First-principles data

Crystal, Symmetry, Theory, Result
CuHgBe2GaTe5, C2221, r2SCAN+rVV10, density 6.19 g/cm³; energy above competing phases 33 meV/atom; cohesive energy 3.12 eV/atom
Pd3AuNb2Te12, C2/m, r2SCAN+rVV10, density 7.67 g/cm³; energy above competing phases 38 meV/atom; cohesive energy 3.72 eV/atom; states at Fermi level 0.19 per eV per atom
Na2IrB, Immm, DFT-r2SCAN, density 5.26 g/cm³; energy above competing phases 540 meV/atom; cohesive energy 3.57 eV/atom; states at Fermi level 0.35 per eV per atom
Al7CrTa16O48, Cmmm, DFT-r2SCAN, density 8.36 g/cm³; energy above competing phases 34 meV/atom; cohesive energy 7.10 eV/atom
MgScAlSe4, P4122, DFT-r2SCAN, density 4.20 g/cm³; energy above competing phases 42 meV/atom; cohesive energy 4.24 eV/atom
Pa2UTa3C6, P63/mcm, DFT-r2SCAN, density 13.74 g/cm³; energy above competing phases 48 meV/atom; cohesive energy 7.95 eV/atom; states at Fermi level 0.17 per eV per atom
Zn8Ga3CrO8N4, P1, DFT-r2SCAN, density 5.72 g/cm³; energy above competing phases 68 meV/atom; cohesive energy 4.00 eV/atom; states at Fermi level 0.03 per eV per atom
PdRuSbTe3, Pm, r2SCAN+rVV10, density 8.27 g/cm³; energy above competing phases 51 meV/atom; cohesive energy 3.92 eV/atom; states at Fermi level 0.46 per eV per atom